First-principles data

Formula, Symmetry, System, Method, Remark, Result
orthorhombic Mg₂GaSbN₄, "Pmn2₁, orthorhombic", -, DFT-r2SCAN, doubtful, hole effective mass (harmonic mean over directions) 0.739 mₑ
monoclinic Au₂AgNiIn₂, "C2, monoclinic", (010) in-plane biaxial strain of +3%, DFT-PBEsol, -, volume 18.2 Å^3/atom